Within r2SCAN meta-GGA, Ba3SnS4 [R3m] is found to have an electronic permittivity of 5.25, a lowest optical vibration at Γ of 51 cm⁻¹, a highest vibration at Γ, with the longitudinal shift of 270 cm⁻¹ and a mean frequency of the polar vibrations of 112 cm⁻¹. Within r2SCAN meta-GGA, Be2SnF6 [C2] is found to have an electronic permittivity of 2.32. Within r2SCAN meta-GGA, Cd2ZrF8·6H2O [C2/c] is found to have an electronic permittivity of 2.34. Within r2SCAN meta-GGA, Rb2HgTe2 [C2/m] is found to have an electronic permittivity of 4.18. Tl3BiBr6 [P4_2/m] was studied in r2SCAN meta-GGA, where its electronic permittivity equals 5.16. Within r2SCAN meta-GGA, cubic boron monophosphide is found to have an electronic permittivity of 8.74, a lowest optical vibration at Γ of 819 cm⁻¹ and a highest vibration at Γ, with the longitudinal shift of 823 cm⁻¹. Experiment gives it an electronic permittivity of 8.2 (zinc-blende). TlAgCdSe2 [I-4m2] was studied in r2SCAN meta-GGA, where its electronic permittivity equals 9.44. sodium metagallate (NaGaO2) [R-3m] was studied in r2SCAN meta-GGA, where its electronic permittivity equals 3.30, its lowest optical vibration at Γ equals 174 cm⁻¹ and its highest vibration at Γ, with the longitudinal shift equals 627 cm⁻¹. Within r2SCAN meta-GGA, MgTiRhGa [F-43m] is found to have an electronic permittivity of 21.36. Within r2SCAN meta-GGA, lanthanum(III) tungstate (La2W3O12) [Pbcn] is found to have an electronic permittivity of 2.60, a lowest optical vibration at Γ of 24 cm⁻¹ and a highest vibration at Γ, with the longitudinal shift of 1001 cm⁻¹. Within r2SCAN meta-GGA, ThGeP2N6 [P1] is found to have an electronic permittivity of 5.81, a lowest optical vibration of 95 cm⁻¹, a highest vibration at Γ, with the longitudinal shift of 1102 cm⁻¹ and a width of negative permittivity between 770 and 1250 cm⁻¹ of 12 cm⁻¹. Ta3O7F [Cmmm] was studied in r2SCAN meta-GGA, where its electronic permittivity equals 5.09.